Computed values

r²SCAN gives an O atom (neighbours Ga at 1.87 Å (which has 4 O), Ga at 1.98 Å (5 O), In at 2.16 Å (5 O); 2.53 Å from the defect) at interstitial H (charge 0; as H on metal; nearest metals In at 2.0 Å, Ga at 2.1 Å, Ga at 2.7 Å, Ga at 2.7 Å and In at 2.8 Å) in InGaZnO₄ (amorphous, quench rate = 3 K/ps) (remark: a learned potential made the glass; the structure isn't a minimum in HSE06; this form is never the stable one in HSE06) a spin-up minus spin-down s-electron count in the atomic PAW sphere of 0.002 electrons and a p spin population ρp inside the atom's PAW sphere of 0.078 electrons.